Computed values

Crystal & Symmetry & System & Method & Result \\
\hline
(Co0.25Ni0.75)2MnGa & Fm-3m, #225 & random substitutional alloy & r²SCAN & average cobalt–manganese nearest-neighbour (NN) separation 2.49 Å; average cobalt–gallium nearest-neighbour (NN) separation 2.49 Å; average nickel–manganese nearest-neighbour (NN) separation 2.50 Å; average nickel–gallium nearest-neighbour (NN) separation 2.50 Å \\
ZnO0.923S0.077 & F-43m, #216 & random substitutional alloy & r²SCAN & average zinc–oxygen nearest-neighbour (NN) separation 1.98 Å; average zinc–sulfur nearest-neighbour (NN) separation 2.26 Å \\
Ba2.25Sr0.75GeO & Pnma & random alloy & r²SCAN+rVV10 & average barium–oxygen nearest-neighbour (NN) separation 2.72 Å; average strontium–oxygen nearest-neighbour (NN) separation 2.58 Å \\
GaSeS (25% S) & P63/mmc, #194 & random substitutional alloy & r²SCAN+rVV10 & average gallium–selenium nearest-neighbour (NN) separation 2.45 Å; average gallium–sulfur nearest-neighbour (NN) separation 2.34 Å \\
Ni2Hf0.75Ta0.25Al & Fm-3m, #225 & random substitutional alloy & r²SCAN & average nickel–hafnium nearest-neighbour (NN) separation 2.63 Å; average nickel–tantalum nearest-neighbour (NN) separation 2.54 Å \\
Fe0.75In0.25PO4 & Cmcm, #63 & random substitutional alloy & r²SCAN+U & average iron–oxygen nearest-neighbour (NN) separation 2.05 Å; average indium–oxygen nearest-neighbour (NN) separation 2.15 Å \\
Y0.75Sr0.25B6 & Pm-3m, #221 & random substitutional alloy & r²SCAN & average yttrium–boron nearest-neighbour (NN) separation 3.02 Å; average strontium–boron nearest-neighbour (NN) separation 3.03 Å \\
La2NiPt0.75Ti0.25O6 & P21/c, #14 & random substitutional alloy & r²SCAN+U & average platinum–oxygen nearest-neighbour (NN) separation 2.03 Å; average titanium–oxygen nearest-neighbour (NN) separation 1.97 Å \\